Within r²SCAN+U+rVV10 shifted to the HSE06 gap, Cl6 Li1 Mo1 Tl2 in R-3m, rhombohedral is found to have an optical absorption edge at 1 μm⁻¹ (direct transitions only) of 3.77 eV, a calculated absorption threshold measured from the band-gap energy of 0.36 eV, an optical absorption edge at 10 μm⁻¹ (direct transitions only) of 4.72 eV, an absorption coefficient at 589 nm from direct transitions of 0.00 per μm and an ideal solar cell efficiency for a 0.5 μm thick absorber with direct absorption only of 0.3 %.
axinite-(Fe) (Ca2FeAl2HSi4BO16) was studied in r²SCAN+U shifted to the HSE06 gap, where its optical absorption edge at 1 μm⁻¹ (direct transitions only) equals 6.02 eV, its calculated absorption threshold measured from the band-gap energy equals 2.00 eV, its optical absorption edge at 10 μm⁻¹ (direct transitions only) equals 7.59 eV, its absorption coefficient at 589 nm from direct transitions equals 0.00 per μm and its ideal solar cell efficiency for a 0.5 μm thick absorber with direct absorption only equals 0.0 %.